Simulation summary

formula & case & method & bond-forming H···F distance [Å] & BO_Mayer(H–F) of the forming bond \\
\hline
transition state for the protolysis reaction WF$_6$ + CH$_3$C(O)OH → W(CH$_3$C(O)O)F$_5$ + HF in the gas phase & singlet path & ωB97X-V & 0.97 & 0.84 \\